{"compound": "VN(001)/P4mm-KNbO3(001)/VN(001) capacitor under short-circuit boundary conditions", "system": "16 cation planes thick, ending in NbO2 below and KO above, rock-salt VN strained to fit the film, started as one domain, polarized toward the top interface, polarity named as it started, planes counted from the interface that the polarization points away from", "method": "r2SCAN+rVV10", "remark": "not checked against measurements; the film split into two opposed domains, so its polarization and field are only means", "mean cation Bader charge in cation plane 13 [e]": 2.79, "mean cation Bader charge in cation plane 14 [e]": 0.83, "mean cation Bader charge in cation plane 15 [e]": 2.72, "mean cation Bader charge in cation plane 16 [e]": 0.81}